DFT results

- HgCd<sub>2</sub>SSe<sub>2</sub> in #8: optB86b-vdW (remark: doubtful: it includes the strain energy of another functional's geometry) enthalpy of formation -0.4 eV per atom
- K<sub>3</sub>CeSb<sub>2</sub>S<sub>8</sub> in #14: HSEsol maximum local spin moment 0.979 μB
- AlPO4 in P6222: HSE06 a 5.118 Å, c lattice constant 11.26 Å, ρ 2.378 g/cm3, average nearest-neighbor distance ⟨d<sub>NN</sub>⟩ 1.553 Å; vs experimental value: a = 5.029, c = 11.05 Å (high-quartz, high-temperature form); AlPO4 (phase not stated): density 2.56 g/cm³ (296 K)
- Sc4Sb2PSe in P4/mmm, on the lattice of Sc4As2PSe: HISS calculated band-gap energy 0.0 eV
- Mn<sub>2</sub>CuGa in #123: GGA-PBEsol enthalpy of formation 0.0 eV per atom
- Co<sub>2</sub>Al<sub>2</sub>Ge in #164: HSE06 calculated band-gap energy 0.0 eV
- MgCrRh<sub>2</sub> in #123: r²SCAN enthalpy of formation -0.3 eV per atom
- Ca<sub>3</sub>CdS<sub>4</sub> in #47: HSE06 ρ 3.330 g/cm3, average nearest-neighbor distance ⟨d<sub>NN</sub>⟩ 2.796 Å, a 3.998 Å, b lattice parameter 5.662 Å, c lattice constant 7.949 Å, average nearest-neighbor distance at the 6-coordinate S site 2.823 Å
- Mg<sub>3</sub>Pb<sub>4</sub>S<sub>3</sub>Se<sub>4</sub> in #160: AM05 (remark: doubtful: it includes the strain energy of another functional's geometry) enthalpy of formation -0.9 eV per atom
- ordered PbCd<sub>0.5</sub>Zn<sub>0.5</sub>Se<sub>2</sub> in #6: GGA-PBEsol enthalpy of formation -0.4 eV per atom
- CuPt-ordered GaP<sub>0.5</sub>As<sub>0.5</sub>, pressure: 1 GPa: r²SCAN electron band mass 0.15 mₑ
- cesium hexafluorohafnate in #225: r²SCAN enthalpy of formation -3.7 eV per atom